{"compound": "cubic CoRuMoNb", "space_group": "F-43m, cubic", "system": "uniaxial ε_[111] = +2.4%, ε⊥ = 0", "method": "AM05", "magnetic moment per atom [μB per atom]": 0.19}
{"compound": "La4Ni6Au2SiGe7", "space_group": "I-42m", "system": "-1% biaxial strain in the (001) plane", "method": "DFT (r2SCAN)", "perpendicular strain ε⊥ along the (001) normal [%]": 1.027}